{"compound": "orthorhombic Mn-Rh compound Mn5Rh", "space_group": "Amm2, #38", "method": "r2SCAN", "mean Bader effective charge Q_B of Mn [e]": 0.25, "mean Bader effective charge Q_B of Rh [e]": -1.25}
{"compound": "TlFeO2Br2", "space_group": "Pmm2", "method": "r²SCAN+U+rVV10", "hole mass along the b-axis [m_0]": 1.1, "effective hole mass parallel to a [m_0]": 1.8, "hole eff. mass (c direction) [m_0]": 6.9}
{"compound": "rhombohedral Rh3Te8 (rhodium telluride)", "space_group": "R-3, #148", "method": "r²SCAN+rVV10", "Rh-4d N(E_F) per eV per Rh atom": 0.41, "Te-5s N(E_F) per eV per Te atom": 0.027, "Te-5p N(E_F) per eV per Te atom": 0.22}
{"compound": "orthorhombic SbO5P", "space_group": "P2_12_12_1, #19", "method": "r2SCAN", "mean Bader effective charge Q_B of Sb [e]": 3.24, "mean Bader effective charge Q_B of P [e]": 3.90, "mean Bader effective charge Q_B of O [e]": -1.43}